First-principles data

hexagonal Re3Ni (space group P63/mmc, no. 194); GGA-PBEsol; phonon-limited (1/ρ)(dρ/dT) at room temperature 0.37 % per K